Calculated properties

At the PET-OMAD-S (machine-learned potential) level, orthorhombic SbSc3Te2 (Immm, orthorhombic) shows a G_VRH of 37.25 GPa, a VRH Young's modulus of 94.82 GPa, a ν_H of 0.273, an aggregate compressional wave velocity V_P of 4.529 km/s, a polycrystalline transverse sound velocity of 2.533 km/s and a Debye temperature (elastic) of 289.4 K.
According to PET-OMAD-S (machine-learned potential), monoclinic Ge2Mg2PSb3 (C2, monoclinic) has a G_VRH of 17.71 GPa, a VRH Young's modulus of 47.08 GPa, a highest Γ-point phonon frequency of the simulation cell of 345.6 cm⁻¹, a ν_H of 0.329, an aggregate compressional wave velocity V_P of 4.017 km/s and a polycrystalline transverse sound velocity of 2.026 km/s.
According to PET-MAD-S 1.6 (machine-learned potential), tetragonal In5LuRu (P4/mmm, tetragonal) has a G_VRH of 37.65 GPa, a VRH Young's modulus of 97.16 GPa, a C11 of 130.3 GPa, a C12 of 36.98 GPa, a C13 of 61.38 GPa and a C33 of 116.2 GPa.
According to MACE-MPA-0 (machine-learned potential), orthorhombic Br3Cl2IIn2Mg2 (Fmmm, orthorhombic) has a G_VRH of 13.97 GPa, a VRH Young's modulus of 36.27 GPa, a highest Γ-point phonon frequency of the simulation cell of 310.7 cm⁻¹, a ν_H of 0.298, an aggregate compressional wave velocity V_P of 3.488 km/s and a polycrystalline transverse sound velocity of 1.871 km/s.
At the GGA-PBEsol level, monoclinic Br3ClFr6H2 (Cm, monoclinic) shows a G_VRH of 5.44 GPa, a VRH Young's modulus of 13.95 GPa, a highest Γ-point phonon frequency of the simulation cell of 527.9 cm⁻¹, a Fr3HCl2–Fr3HBr2 mixing energy (P-3m1 endmembers as reference) of 1.142 meV atom⁻¹, a ν_H of 0.281 and an aggregate compressional wave velocity V_P of 1.849 km/s.
At the GGA-PBEsol level, post-perovskite CaO3Pt shows a G_VRH of 75.20 GPa, a VRH Young's modulus of 196.0 GPa, a ν_H of 0.303, an aggregate compressional wave velocity V_P of 5.665 km/s, a polycrystalline transverse sound velocity of 3.010 km/s and a Debye temperature (elastic) of 445.9 K.
At the rigid-ion Morse (force field) level, Zn6GeO8 (Fm-3m) shows a G_VRH of 94.57 GPa, a VRH Young's modulus of 237.7 GPa, a C11 of 261.7 GPa, a C12 of 113.6 GPa, a C44 of 111.4 GPa and a highest Γ-point phonon frequency of the simulation cell of 829.2 cm⁻¹.
According to SevenNet-l3i5 (machine-learned potential), trigonal CHfInNb (P-3m1, trigonal) has a G_VRH of 54.78 GPa, a VRH Young's modulus of 144.2 GPa, a C11 of 204.5 GPa, a C12 of 87.34 GPa, a C13 of 93.99 GPa and a C33 of 218.6 GPa.
At the GGA-PBEsol level, tetragonal BCuGaNaO4 (I-4, tetragonal) shows a G_VRH of 46.67 GPa, a VRH Young's modulus of 125.4 GPa, a C11 of 234.7 GPa, a C12 of 94.83 GPa and a C13 of 123.7 GPa.
According to PET-OMat-S (machine-learned potential), tetragonal CdFePt2 (P4/mmm, tetragonal) has a G_VRH of 55.81 GPa, a VRH Young's modulus of 149.4 GPa, a C11 of 227.5 GPa, a C12 of 89.16 GPa, a C13 of 134.3 GPa and a C33 of 224.3 GPa.
According to MACE-MPA-0 (machine-learned potential), orthorhombic HfZr4 (Immm, orthorhombic) has a G_VRH of 45.38 GPa, a VRH Young's modulus of 119.3 GPa, a ν_H of 0.314, an aggregate compressional wave velocity V_P of 4.606 km/s, a polycrystalline transverse sound velocity of 2.398 km/s and a Debye temperature (elastic) of 281.4 K.
At the MACE-MPA-0 (machine-learned potential) level, HgMg3Te2Se2 (Cmm2) shows a G_VRH of 14.47 GPa, a VRH Young's modulus of 38.43 GPa, a highest Γ-point phonon frequency of the simulation cell of 250.4 cm⁻¹, a HgMg3Se4–HgMg3Te4 mixing energy (P-43m endmembers as reference) of 9.876 meV atom⁻¹, a ν_H of 0.328 and an aggregate compressional wave velocity V_P of 3.538 km/s.
According to PET-OMat-S (machine-learned potential), orthorhombic Cd5CuPd2 (Cmmm, orthorhombic) (remark: doubtful: it relaxed to a cell whose proportions differ from the given one's by over 8%) has a G_VRH of 21.22 GPa, a VRH Young's modulus of 59.00 GPa, a ν_H of 0.390, an aggregate compressional wave velocity V_P of 3.508 km/s, a polycrystalline transverse sound velocity of 1.490 km/s and a Debye temperature (elastic) of 190.6 K.
According to GGA-PBEsol, orthorhombic Si9Sn (Imm2, orthorhombic) has a G_VRH of 54.96 GPa, a VRH Young's modulus of 135.9 GPa, a ν_H of 0.236, an empirically estimated Vickers hardness of 8.299 GPa, an aggregate compressional wave velocity V_P of 7.401 km/s and a polycrystalline transverse sound velocity of 4.350 km/s.
At the MACE-MPA-0 (machine-learned potential) level, ScHfIrPd (F-43m) shows a G_VRH of 35.36 GPa, a VRH Young's modulus of 98.65 GPa, a C11 of 181.8 GPa, a C12 of 143.7 GPa, a C44 of 53.49 GPa and a ν_H of 0.395.
According to MACE-MPA-0 (machine-learned potential), rhombohedral HfS3Zn (R-3c, rhombohedral) has a G_VRH of 32.57 GPa, a VRH Young's modulus of 86.60 GPa, a C11 of 150.7 GPa, a C12 of 79.99 GPa, a C13 of 57.67 GPa and a C33 of 98.36 GPa.
At the SevenNet-l3i5 (machine-learned potential) level, RbBiSe2 (R-3m) shows a G_VRH of 14.05 GPa, a VRH Young's modulus of 35.75 GPa, a C11 of 47.64 GPa, a C12 of 15.69 GPa, a C13 of 16.79 GPa and a C33 of 42.20 GPa.
According to MACE-MPA-0+D3(BJ) (machine-learned potential), triclinic As3GePSiZn2 (P1, triclinic) has a G_VRH of 31.85 GPa, a VRH Young's modulus of 84.44 GPa, a highest Γ-point phonon frequency of the simulation cell of 439.4 cm⁻¹, a Zn2Si2PAs3–Zn2Ge2PAs3 mixing energy (C2 endmembers as reference) of -3.773 meV atom⁻¹, a ν_H of 0.326 and an aggregate compressional wave velocity V_P of 5.090 km/s.
According to PET-MAD-S 1.6 (machine-learned potential), trigonal B2GaNSb2 (P3m1, trigonal) has a G_VRH of 70.20 GPa, a VRH Young's modulus of 171.4 GPa, a C11 of 209.4 GPa, a C12 of 57.25 GPa, a C13 of 36.30 GPa and a C33 of 244.0 GPa.
At the PET-MAD-S 1.6 (machine-learned potential) level, Mg4HfAg (P4/mmm) shows a G_VRH of 23.59 GPa, a VRH Young's modulus of 61.62 GPa, a C11 of 94.36 GPa, a C12 of 26.32 GPa, a C13 of 49.70 GPa and a C33 of 51.60 GPa.
At the PET-OMat-S (machine-learned potential) level, monoclinic AlIn2N4Sc (C2/m, monoclinic) shows a G_VRH of 103.6 GPa, a VRH Young's modulus of 259.9 GPa, a ν_H of 0.254, an aggregate compressional wave velocity V_P of 6.988 km/s, a polycrystalline transverse sound velocity of 4.012 km/s and a Debye temperature (elastic) of 587.3 K.
According to PET-MAD-S 1.6 (machine-learned potential), tetragonal AuCuIn4 (I422, tetragonal) has a G_VRH of 15.14 GPa, a VRH Young's modulus of 41.93 GPa, a C11 of 88.11 GPa, a C12 of 38.34 GPa, a C13 of 50.52 GPa and a C33 of 93.58 GPa.
At the GGA-PBEsol level, rhombohedral CsN3 (R-3m, rhombohedral) shows a G_VRH of 2.81 GPa, a VRH Young's modulus of 7.90 GPa, a C11 of 16.54 GPa, a C12 of 9.27 GPa and a C13 of 12.55 GPa.
At the GGA-PBEsol level, tetragonal AsGa4P2Sb (P-42m, tetragonal) shows a G_VRH of 43.05 GPa, a VRH Young's modulus of 107.3 GPa, a C11 of 111.9 GPa, a C12 of 50.39 GPa and a C13 of 49.98 GPa.